When CuGaS2 (space group R-3m) ((0001)-plane biaxial strain: -3%) is calculated with DFT (r2SCAN), the strain normal to the (0001) plane is 2.355 %.